First-principles data

We ran RPBE//r2SCAN+rVV10 on the reaction N-H* + SiMe3(NMe2) → N-SiMe3* + HNMe2 (first ligand exchange) on Si(100)-(2×1), with one NH2 and one H on each dimer, and every NH2 on the same side of the row (1.18 nm² cell) (remark: not checked against measurements) and found that its adsorption energy before reaction (negative if bound) is 0.18 eV, its reaction energy ΔE, separated reactants → separated products is 0.16 eV, its ΔE_rxn from the separated reactants to the adsorbed products, prior to desorption is 0.32 eV and its desorption energy of the gaseous product is -0.16 eV.